Simulation summary

PBEsol predicts that KTiF2BrCl (space group I4/mmm) has an energy of mixing from KTiF2Cl2 and KTiF2Br2 in the P4/mmm structure of 4.115 meV/atom, a Poisson's ratio (Hill average) of 0.298, a longitudinal speed of sound in a polycrystal of 5.064 km/s, a transverse speed of sound in a polycrystal of 2.718 km/s and an elastic Debye temperature of 324.6 K.